Compound	Space group	Case	Functional	Remark	Result	experiment
MnF3	Pm-3m	spins ferromagnetic	PBEsol	-	density of electronic states g(E) within roughly 0.4 eV on either side of the Fermi level 0.140 states/eV per atom; spin polarisation near the Fermi level 99.85 %; maximum site-projected spin moment 3.669 μ_B	MnF3 (monoclinic, C2/c): ordered moment 4 μB (for Mn, neutron diffraction)
Ag5 Cl1 F4	I4/m	-	PBEsol	-	589 nm reflectivity 23.67 %; real refractive index (589 nm) 2.229; k (589 nm) 1.120; real refractive index (193 nm) 1.622; k (193 nm) 0.788	-
C5 Mo2 Si2 V1	P3m1	-	MVS	-	density of electronic states g(E) within roughly 0.2 eV on either side of the Fermi level 0.520 states/eV per atom	-
ordered Zn₀.₂Cd₀.₈Se₀.₄Te₀.₆	Cm	at the lattice parameters of ZnHg₄Se₂Te₃	revTPSS	-	theoretical band gap Eg 0.52 eV	-
Co1 Ta7	Im-3m	-	r²SCAN-L	-	density of electronic states g(E) within roughly 0.2 eV on either side of the Fermi level 1.095 states/eV per atom	-
Cs2 F4 Mn1	I4/mmm	-	HSE06	not the ground state	directional harmonic mean hole mass ⟨1/mh*⟩⁻¹ 1.181 m_0; GH 14.52 GPa; VRH-averaged elastic modulus E 37.82 GPa; single-crystal elastic constant C11 59.70 GPa; single-crystal elastic constant C12 23.45 GPa; single-crystal elastic constant C13 19.58 GPa	-
Be1 Hg3 S4	I-42m	-	PBEsol	-	θD^el 216.9 K	-
Ba1 O8 V3	C2/m	-	LDA	-	spin polarisation near the Fermi level 76.76 %; maximum site-projected spin moment 0.798 μ_B	-